First-principles data

Crystal; Case; Theory; Remark; Result
perovskite cell of 8 SrTiO3 units with 3 of its strontium atoms replaced by calcium; one quasi-random cell, stress-free, space group Pm, pseudocubic axes a ≤ b ≤ c, single domain at 0 K and fixed strain; r²SCAN+rVV10 with PBEsol's Born charges and ε∞; "this method missed its lab check; the perovskite cell's tilts and polarity may come from its cation order; a very soft mode makes the permittivity uncertain along one axis; the cell is polar, so this may be a frozen ferroelectric's response; omits the quantum motion that keeps real SrTiO3 non-polar"; "lowest principal static permittivity 99.1; middle principal static permittivity 202; highest principal static permittivity 485"
rutile TiO2 with 1 Al for Ti and 1 Ta for Ti in 8 formula units; lowest arrangement found, (110) film clamped to the lattice of RuO2, space group Cm, the ideal rutile cell's axes a ≤ b, single domain at 0 K and fixed strain; r²SCAN+rVV10 with its own Born charges and ε∞; "this method missed its lab check; for one orientation of the dopants; the cell is polar, so this may be a frozen ferroelectric's response; undoped rutile TiO2 comes out much too soft"; "static permittivity along a 88.8; static permittivity along b 88.8; static permittivity along c 143"